At the r²SCAN+rVV10 level, a freestanding (010)-oriented antipolar Pbca ZrO2 thin film with a thickness of 6 cation layers (indexed on a 10.1 × 5.3 × 5.1 Å cell, at +3% biaxial strain, bare) (remark: not checked against measurements; it may have no barrier to the lower form; only metastable; the k-mesh can miss a band edge) shows a χ (bulk CBM, two-surface average) of 4.08 eV.
According to one-shot HSE06 on r²SCAN+rVV10 orbitals and geometries, an m-Hf0.5Zr0.5O2 (-111) slab in vacuum (P21/c, 2 cation layers) (Hf and Zr in alternate planes, bare) (remark: not checked against measurements; the k-mesh can miss a band edge) has an EA (bulk band edge, higher-vacuum-level surface) of 2.34 eV and an electron affinity (EA) based on the bulk conduction band edge, on the side where the vacuum level is lower of 2.28 eV.
At the r²SCAN+rVV10 level, an m-HfO2 (110) slab in vacuum (P21/c, 5 cation layers) (bare) (remark: not checked against measurements; the k-mesh can miss a band edge) shows an EA (bulk band edge, higher-vacuum-level surface) of 1.70 eV and an electron affinity (EA) based on the bulk conduction band edge, on the side where the vacuum level is lower of 1.66 eV.